LiVO2 in I41/amd, neutral O vacancy, 32-atom cell / DFT (PBEsol) / electronic DOS in a window of about ±0.4 eV centered on the Fermi energy: 0.470 states/eV per atom / DOS spin polarization near EF: -1.74 % / net spin magnetisation per cell: 0.674 μ_B / largest local spin magnetic moment μ_spin: 1.247 μ_B
Zr3RuRh2 in P4/mmm / DFT (LDA) / electronic DOS in a window of about ±0.4 eV centered on the Fermi energy: 0.813 states/eV per atom